Computed values

B3LYP-D4/C-PCM run on second transition state in the aqueous cleavage of the Si-Si bond of SiH(OSiH3)(SiH3)-SiH3 (a cluster model of silicon's native oxide) by OH⁻, 3 further explicit waters, etchant at 1 mol/L, associative path; at this point: Si-Si breaks finished: d(Si–Si) for the bond to the leaving group = 3.413 Å, magnitude of the imaginary vibrational frequency = 59 1/cm
PBEsol on HSE06 geometries run on beta-Ga2O3 [C2/m, No. 12], gallium–oxygen divacancy (V_Ga–V_O), 0 charge state, total spin 1/2, 4-fold coordinated Ga site (mean Ga–O distance 1.84 Å) and 3-fold coordinated O site (mean O–Ga distance 1.91 Å), approximate point group Cs finished: sum of Ga atomic spin populations = -0.01 electrons, sum of O atomic spin populations = 1.01 electrons
HSE06 ΔSCF run on SiO2 on the polar faces of 4H-SiC, C atom (bonded to 1 C at 1.29 Å and 3 Si at 1.95 to 2.04 Å; bonded to the added C; 3.4 Å into the 4H-SiC from the interface at the C face (000-1) of 4H-SiC) at interstitial C (charge +2; 2.3 Å into the 4H-SiC from the interface at the C face (000-1) of 4H-SiC) in a stack (remark: atoms' shifts narrowly missed their lab check; one small model of the interface) finished: XPS binding-energy shift of C 1s from the same atom's defect-free value = 2.97 eV
r2SCAN molecular dynamics run on bare (10-10)-oriented AlN surface, recoil ejection of N from the surface, 0.93 nm² slab at 0 K, N launched at 12.51 eV along the outward normal from 0.84 Å below the top atom, 4 bonds to substrate Al, single run finished: potential energy gain after 4.18 fs = 1.25 eV, potential energy gain after 8.67 fs = 2.92 eV, potential energy gain after 12.77 fs = 4.66 eV, potential energy gain after 18.54 fs = 6.51 eV, potential energy gain after 25.34 fs = 7.88 eV, potential energy gain after 32.28 fs = 8.82 eV
r2SCAN+rVV10 run on clean Mo(110), reaction Ru(tmm)(CO)3 → Ru(tmm)(CO)2* + CO* (Ru(tmm)(CO)3 = tricarbonyl(trimethylenemethane)ruthenium) at a full inhibitor layer of acetylacetone (enol) (bound by Hacac → C5H7O2* + ½ H2; 3.3 per nm²), less one molecule per cell,, 1.54 nm² supercell finished: atoms-in-molecules (AIM) charge of the reacting Ru atom at the transition state = 0.70 e, atoms-in-molecules (AIM) charge of the reacting C atom at the transition state = 0.45 e
LAK + Landauer transport run on Σ = 13 (431)[-111] symmetrical tilt grain boundary decorated with titanium in face-centred cubic Cu, Cu-site substitution, solute areal density 1.02 nm⁻² (remark: the same calculation in r2SCAN missed its lab check on pure metals' clean boundaries; may not be converged) finished: additional specific resistance due to the solute = 0.129 fΩ m², area-normalized resistance = 0.276 fΩ m², mean electron reflectivity = 24.2 %, Landauer conductance per unit cross-sectional area = 0.8758 ×10¹⁵ S/m²
optB88-vdW//rev-vdW-DF2 run on CHCHCHC adsorbed on Ru(0001) precovered with 9.8 O per nm², 1.02 nm² cell (remark: the same calculation in rev-vdW-DF2 missed its lab check on clean surfaces) finished: formation energy ΔEf with respect to gaseous CH4 and H2 = 4.73 eV, adsorption energy penalty vs. the clean surface (positive = weaker binding) = 1.52 eV
HSE06 on r2SCAN geometries run on non-crystalline Ga-Zn oxide of metal composition Ga:Zn = 2:1, Zn atom (bonded to 4 O; 3.11 Å from the defect) at an O vacancy holding two H (charge 0; as two H on metals; the missing O was bonded to 3 Ga; nearest metals Ga at 1.9 Å, Ga at 2.0 Å, Ga at 2.4 Å, Ga at 3.3 Å and Ga at 3.4 Å) (remark: such values missed their lab check; a learned potential made the glass) finished: ⁶⁷Zn C_Q = 17.0 MHz